Computed values

At the r2SCAN+rVV10 level, Hf2Cl7 (space group C2) shows an E_f of -2.10 eV/atom.
According to r2SCAN+rVV10, cadmium phosphorus triselenide (space group R-3) has an E_f of -0.41 eV/atom.
At the PBEsol level, Nowotny–Juza LiCdP shows an E_f of -0.48 eV/atom.
According to r2SCAN+U, Ca2CoMnO6 (space group R-3) has an E_f of -2.19 eV/atom.
According to r2SCAN+rVV10, Li3PH2 (space group Pmc21) has an E_f of -0.51 eV/atom.
According to r2SCAN+rVV10, SrHfS3 (space group Pnma) has an E_f of -2.12 eV/atom.
At the HSE06 level, Ag3AsO4 (space group P-43n) shows an E_f of -0.68 eV/atom. Experimentally, it has a formation enthalpy of -0.82175 eV/atom (298.15 K).
At the r²SCAN level, Sn(BF4)F (space group P-1) shows an E_f of -2.80 eV/atom.
According to r2SCAN+rVV10, MgInPO4 (space group R-3) has an E_f of -2.35 eV/atom.
At the r2SCAN+rVV10 level, Ta7O15 (space group I-4m2) shows an E_f of -2.90 eV/atom.
According to r²SCAN, Zr2TcOs (space group P4/mmm) has an E_f of -0.53 eV/atom.
According to r2SCAN+rVV10, ScZrPCl2 (space group P3m1) has an E_f of -1.99 eV/atom.
At the r2SCAN+rVV10 level, KLaTe2 (space group R-3m) shows an E_f of -1.75 eV/atom.
According to r²SCAN, Na4Hf3F15 (space group R-3) has an E_f of -3.61 eV/atom.
According to vdW-DF-cx, CsGe2I5 (space group Cmm2) has an E_f of -0.63 eV/atom.
At the r2SCAN+rVV10 level, LiAsH2 (space group P-421m) shows an E_f of -0.15 eV/atom.
According to r2SCAN+rVV10, rubidium magnesium iodide (space group P63/mmc) has an E_f of -1.41 eV/atom.
At the r²SCAN level, half-Heusler NbIrGe (space group F-43m) shows an E_f of -0.73 eV/atom.
At the r2SCAN+rVV10 level, Na3CrO3F3 (space group P1) (without spin polarization) shows an E_f of -2.38 eV/atom.
At the r²SCAN level, BaAg2Ge2 (space group I4/mmm) shows an E_f of -0.36 eV/atom.
According to r2SCAN+U, InCrO3 (space group Pnma) has an E_f of -2.12 eV/atom.
According to r²SCAN, calcium scandate (space group Fd-3m) has an E_f of -3.67 eV/atom.
According to r²SCAN, Na2PtSe2 (space group Cmc21) has an E_f of -0.97 eV/atom.
According to r2SCAN+rVV10, Mg(N3)2 (space group C2/m) has an E_f of 0.04 eV/atom.